dissociation of adsorbed MoOF into adsorbed MoO and F on Mo(110)
functional: rev-vdW-DF2
Mo-F distance in the transition state (breaking bond): 2.55 Å
magnitude of the transition state's imaginary frequency (rigid slab): 123 cm-1
net Bader charge on the adsorbate in the transition state: -1.30 e
zero-point correction to the forward barrier: -0.02 eV

Si32C16O48H32 supercell representing OSG (SiCOH) with one CH2 bridge per three oxygen bridges, reaction Si-O + H2O → Si-OH + H-O of one molecule with one Si-O bond, for one 1.63 Å Si–O bond selected for low transition-state energy, attacked Si coordinated by 3 O and 1 C, leaving O by 2 Si, Si–O–Si angle 138°
functional: PBE0-D3(BJ) on r2SCAN+rVV10 geometries
remark: not checked against measurements; the glass is a bond-switching model
energy of the molecule beside the bond before it reacts (relative to the free gas and the empty glass): -0.49 eV

Ru (0001), bare, tricarbonyl(2,3-dimethylbutadiene)ruthenium adsorbed on a full inhibitor layer of pyridine (bound by pyridine → pyridine*; 2.5 per nm²), 10 Pa gas pressure, 1.57 nm² cell
functional: transition-state theory on r2SCAN+rVV10
remark: not checked against measurements; it binds more strongly between the inhibitors; with estimated vibrations
log10 of the equilibrium fractional coverage by the intact molecule, ignoring reactions (250 °C): -8.0

bare Al(111), Mo atom (in Cl3MoO; bonded to O and 3 Cl, and to 3 Al of the surface) of the adsorbed product of the step MoOCl4 → MoOCl3* + Cl*, coverage 0.91 per nm²
functional: RPBE ΔSCF on r2SCAN+rVV10 geometries
remark: not checked against measurements; the product may have lower forms; less sure for a transition metal in a compound
core-level Mo 3d5/2 binding-energy shift (relative to Mo bonded to O and 4 Cl in gaseous MoOCl4, after adding the adsorbate-free surface's work function): -6.92 eV